Calculated properties

| Formula | Space group | System | Functional | Remark | Principal ¹⁹F hyperfine value (smallest in size) [MHz] | Principal ¹⁹F hyperfine value (middle in size) [MHz] | Principal ¹⁹F hyperfine value (largest in size) [MHz] | Core-polarization part of the isotropic ¹⁹F hyperfine coupling [MHz] |
|---|---|---|---|---|---|---|---|---|
| monoclinic hafnia | P2_1/c | F(O)-S(O), charge 0, spin 1/2, on the O site with 3 Hf at a mean 2.08 Å and the O site with 3 Hf at a mean 2.08 Å, about C1 symmetry, nucleus: F with 3 Hf at 2.14 to 2.30 Å, part of the defect, 2.3 Å from the atom with the most spin | HSE06 hybrid DFT | this charge is never the stable one; in a test radical the isotropic part was over 25% off the all-electron value | 49.0 | 53.2 | 98.9 | -5.56 |